Computed values

Au4 K1 [I4/mmm, No. 139] (element: Au) was studied in r2SCAN meta-GGA, where its mean screening shift of Au 4f7/2 equals 0.21 eV.

Au3 Tm1 [Pmmn, No. 59] was studied in r2SCAN meta-GGA, where its mean screening shift of Au 4f7/2 equals 0.05 eV.

As2 Au1 Nd1 [Cmme, No. 67] (element: Au) was studied in r2SCAN meta-GGA, where its mean screening shift of Au 4f7/2 equals 0.07 eV.

Au1 Sb2 Sc1 [P-3m1, No. 164] (element: Au) was studied in r2SCAN meta-GGA, where its mean screening shift of Au 4f7/2 equals -0.23 eV.